Ti3Ge (Cmcm), (010) facet, 9.1 Å film by DFT (LDA) → workfunction 4.6 eV
HfZr3Au2 (P4mm), (110) surface, 9.2 Å film by DFT (PBEsol) → workfunction 3.9 eV
Ti2VGe6 (C222), (001) surface, 20.0 Å film by hybrid DFT (HSE06) → workfunction 3.9 eV
InAl8 (I4/mmm), (100) surface, 17.6 Å film by hybrid DFT (HSE06) → workfunction 4.1 eV
MoP, (110)-oriented film, about 8 Å thick by DFT (LDA) → workfunction 4.7 eV
Ca4Zn3In (I4/mmm), (100) facet, 5.2 Å film by N12 → workfunction 2.7 eV
Co2NiAg (P4mm), (110) facet, 7.3 Å film by AM05 → workfunction 4.3 eV
Zr4CN3 (P4/mmm), (110) facet, 9.2 Å film by HSEsol → workfunction 2.3 eV